Calculated properties

Formula & Symmetry & Method & Remark & Result \\
\hline
trigonal Mg6PdAu2 & P-3m1, No. 164 & r2SCAN & - & avg. Bader vol. (Mg) 7.1 Å^3; avg. Bader vol. (Pd) 29.7 Å^3; avg. Bader vol. (Au) 45.7 Å^3 \\
rhombohedral BiInSe2 & R-3m, No. 166 & r2SCAN+rVV10 & - & DOS(EF) 0.027 per eV per atom \\
monoclinic Hf4Cu2S & C2/m, No. 12 & r2SCAN & - & incompressibility 140 GPa \\
TlBeCl3 & C2/m & r2SCAN+rVV10 shifted to the HSE06 gap & - & long-wavelength index of refraction 1.89; high-frequency dielectric constant ε∞ 3.58; RI at 589 nm 1.93; optical anisotropy Δn in the long-wavelength limit 0.026; birefringence (λ = 589 nm) 0.028; Abbe no. 32 \\
orthorhombic Au2SnBi & Pmmn, No. 59 & r2SCAN+rVV10 & - & DOS at the Fermi level (SOC included) 0.39 per eV per atom \\
monoclinic Cs2Pu2O7 & C2/m, No. 12 & HSE06 & - & calculated minimum direct energy gap 2.33 eV \\
Na3NdTb2S6 & C2/m & r2SCAN & - & cell volume per atom 23.4 Å^3/atom \\
YbBi2S4 & Pnma & r2SCAN & - & formation enthalpy -0.96 eV atom⁻¹ \\
hexagonal SrGaGe & P63/mmc, No. 194 & r2SCAN & - & average Bader charge of Sr 1.35 e; average Bader charge of Ga -0.32 e; average Bader charge of Ge -1.03 e \\
monoclinic RhIr3Si4 & Pm, No. 6 & r2SCAN & - & DOS(EF) 0.18 per eV per atom \\
saltonseaite (K3NaMnCl6) & R-3c & r2SCAN+U+rVV10 & - & incompressibility 23 GPa \\
La8CN3 & C2/m & r2SCAN+rVV10 & - & DOS(EF) 0.49 per eV per atom \\
hexagonal LaMg3Pd2 & P6/mmm, No. 191 & r2SCAN & - & formation enthalpy -0.55 eV atom⁻¹ \\
rhombohedral Ni5O8 & R-3m, No. 166 & r2SCAN+U & - & hull distance 59 meV per atom; volumetric mass density 5.25 g cm⁻³ \\
cubic TbH3 & Fm-3m, No. 225 & r2SCAN & metallic, and in good metals electrons carry most of the heat & bulk/shear modulus ratio 3.05; longitudinal elastic wave velocity (vl) 4.34 km/s; transverse sound velocity 2.07 km/s; mean acoustic wave velocity 2.33 km/s; Debye temp. 338 K; theoretical minimum κL 1.1 W/m-K \\
monoclinic TiTaNb2Mo & P21/m, No. 11 & r2SCAN & - & Ti 3d orbital occupancy per atom 2.8; centre of gravity of the occupied Ti 3d states with respect to the Fermi energy -1.36 eV; Ta 5d orbital occupancy per atom 3.9; centre of gravity of the occupied Ta 5d states with respect to the Fermi energy -1.90 eV; Nb 4d orbital occupancy per atom 4.3; centre of gravity of the occupied Nb 4d states with respect to the Fermi energy -1.83 eV \\
orthorhombic KAgCdSe2 & Cmme, No. 67 & r2SCAN+rVV10 & - & CBM effective mass 0.28 m₀ \\
tetragonal Zr4RhCu & I422, No. 97 & r2SCAN & - & plasma frequency 2.77 eV; rms electron group velocity at EF 2.26 ×10⁵ m/s; resistivity–mean free path product (ρλ) 15.9 ×10⁻¹⁶ Ω m²; lowest plasma frequency ωp 2.74 eV; maximum plasma energy ħω_p 2.82 eV; ρλ along the most favorable axis 14.7 ×10⁻¹⁶ Ω m² \\
La2MnZn3Ge4 & P-4m2 & r2SCAN & - & formation enthalpy -0.53 eV atom⁻¹ \\
orthorhombic La3Rh2Au2Ge4 & Immm, No. 71 & r2SCAN & - & nearest-neighbour Rh–Ge distance 2.47 angstrom; distance between nearest germanium atoms 2.52 angstrom; nearest-neighbour Au–Ge distance 2.53 angstrom; nearest-neighbour La–Ge distance 3.27 angstrom \\
triclinic FeP4O11 & P-1, No. 2 & r2SCAN+U & - & Fe 3d orbital occupancy per atom 6.1; Fe 3d-band center vs. VBM (occupied states) -3.21 eV; P 3p orbital occupancy per atom 0.9; P 3p-band center vs. VBM (occupied states) -7.70 eV; O 2p orbital occupancy per atom 4.7; O 2p-band center vs. VBM (occupied states) -5.53 eV \\
tetragonal CoNi12Ga3 & P4/mmm, No. 123 & r2SCAN & - & average Bader charge of Co 0.25 e; average Bader charge of Ni -0.13 e; average Bader charge of Ga 0.45 e \\
La3Ni2PdSn3 & P-62m & r2SCAN & - & calculated VBM–CBM gap 0.00 eV \\
tetragonal HfZn2Sn & P4/mmm, No. 123 & r2SCAN & - & formation enthalpy -0.22 eV atom⁻¹ \\